Calculated properties

optB86b-vdW on r²SCAN geometries gives interstitial Mn in Ta4N5 (I4/m) a magnetic moment of Mn of 3.53 μB.
DFT (r2SCAN) gives the complex of two manganese atoms replacing two copper atoms in Cu (Fm-3m, no. 225) (108-site supercell, 4.39 Å apart on lattice sites 4.37 Å apart, 2 shared host neighbours, parallel moments) a magnetic moment of Mn of 3.92 μB.
optB86b-vdW on r²SCAN geometries predicts that a manganese interstitial in rhodium silicide RhSi (Pnma, no. 62) has a magnetic moment of Mn of 1.60 μB.
RPBE on r²SCAN geometries gives a manganese interstitial in molybdenum carbide Mo2C (Pbcn, no. 60) a magnetic moment of Mn of 1.05 μB.